Simulation summary

We ran AM05 on AlB2 (P6/mmm) and found that its density of states within about 0.2 eV of the Fermi energy is 0.125 states/eV per atom.
When the (11-20) face of Ni2H (nickel hydride) (R-3m) (3.8 Å film) is calculated with PBE, the density of states within about 0.2 eV of the Fermi energy is 1.063 states/eV per atom, the spin polarization around the Fermi energy is -67.14 % and the largest local magnetic moment (spin contribution) is 0.627 μB.